compound & case & method & remark & result \\
\hline
Ti_4 cluster supported on a MoTe2 monolayer & lowest flat-lying form & r2SCAN+rVV10 & the program warned about an electronic state & closest Ti···Ti contact within the cluster 2.69 angstrom; shortest distance to a surface Te atom 2.63 angstrom; cluster charge by Bader (QTAIM) partitioning 2.52 e; cluster-projected net spin moment, Hirshfeld scheme 4.8 Bohr magnetons; E_adh (vs. isolated cluster at its as-adsorbed geometry, positive if bound) 5.51 eV \\
Ti_2 on clean monoclinic HfO2(-111) & lowest flat-lying form & r2SCAN+rVV10 & - & closest Ti···Ti contact within the cluster 2.91 angstrom; shortest distance to a surface O atom 2.04 angstrom; cluster charge by Bader (QTAIM) partitioning 1.32 e; cluster-projected net spin moment, Hirshfeld scheme 3.2 Bohr magnetons; E_adh (vs. isolated cluster at its as-adsorbed geometry, positive if bound) 5.19 eV \\